Calculated properties

Compound & Space group & Theory & Result \\
\hline
orthorhombic Pd$_5$Cu$_2$Al & Pbam & r2SCAN & average partial charge on palladium by Bader partitioning -0.50 e; average partial charge on copper by Bader partitioning 0.26 e; average partial charge on aluminum by Bader partitioning 1.99 e \\
rhombohedral CuPO$_3$ & R$\bar{3}$ & r2SCAN & average partial charge on copper by Bader partitioning 0.71 e; average partial charge on phosphorus by Bader partitioning 3.89 e; average partial charge on oxygen by Bader partitioning -1.53 e \\